First-principles data

With vdW-DF3-opt1, we obtain for Cu8Ge (I4/mmm) a N(E) within ~0.2 eV of E_F of 0.288 states/eV per atom.

With WC, we obtain for the W(Ni) defect in Ni (Fm-3m) (W doping level: 12.5%) a N(E) within ~0.4 eV of E_F of 1.202 states/eV per atom, a spin polarization P close to the Fermi level of -21.09 %, a total spin moment per cell of 1.32 Bohr magnetons and a maximum local spin moment of 0.663 Bohr magnetons.

With r2SCAN, we obtain for ZnAu2Mg4 (R-3m) a N(E) within ~0.4 eV of E_F of 0.296 states/eV per atom.

Calculations on Sn4Ge4Se5Te3 (Pm) with LDA yield an electron band mass of 0.21 m₀.

With HISS, we obtain for the P(Se) defect (site 1 of 8) in MoWTa2Se8 (P3m1) (1 in every 24 substituted) a N(E) within ~0.4 eV of E_F of 0.271 states/eV per atom.

Calculations on a film, in (10-10) orientation, of Ni3V (about 8 Å thick, with palladium in place of the outermost nickel) with r2SCAN yield an electron work function of 4.98 eV.

With r2SCAN, we obtain for the neutral Vac(Cu) defect in Zn3CuNb2 (P6_3/mmc) (supercell of 36 atoms) a N(E) within ~0.4 eV of E_F of 0.821 states/eV per atom.

With HSE06, we obtain for Pd2Nb (Immm) a N(E) within ~0.4 eV of E_F of 0.488 states/eV per atom.

Calculations on a Pt2CoRh(11-20) slab (R-3m) (9.4 Å thick film) with LDA yield an electron work function of 4.95 eV.

With HSE06, we obtain for the (110) surface of CoPd2Al3 (P4/mmm) (4.1 Å film) (remark: doubtful) an electron work function of 4.74 eV.

Calculations on CdNa2SiSe4 (I-42m) with r2SCAN yield an electron band mass of 0.23 m₀.

Calculations on the Cd(Si) defect in ZrCo2Si2 (I4/mmm) (1 in every 10 substituted) with LDA yield a N(E) within ~0.4 eV of E_F of 0.640 states/eV per atom.

Calculations on the Ru(Ir) defect (site 1 of 2) in Al2NiIr2MnTi2 (P-4m2) (1 in every 8 substituted) with HSE06 yield a substitutional energy of 0.81 eV.

Calculations on the Pb(In) defect (next to 1 P and 3 Sb) in GaInPSb (Cm) (1 in every 9 substituted) with PBEsol yield a substitutional energy of 1.14 eV.

With r2SCAN, we obtain for the Ga(Au) defect in Al2ZnAu2La (C2/m) (1 in every 8 substituted) (remark: doubtful: the result may have an error that comes from the set-up or the analysis) an average bond length at the dopant site (7 nearest neighbors) of 2.839 Å.

With TM, we obtain for Pd substituting for Pt in TaMoRu3Pt3 (P-6m2) (1 in 9) a N(E) within ~0.4 eV of E_F of 0.629 states/eV per atom.